rhombohedral Th3N4 (thorium nitride) (space group R-3m)
functional: r²SCAN
net magnetization: 0.00 μB/atom

tetragonal ZnS2 (zinc sulfide) (space group P-42_1m)
functional: HSE
net magnetization: 0.00 μB/atom

trigonal Ba4Mn5O18Rb2Te (space group P-3m1)
functional: r2SCAN+U
net magnetization: 0.00 μB/atom

Zr3C2Te (space group P-3m1)
functional: r²SCAN
net magnetization: 0.00 μB/atom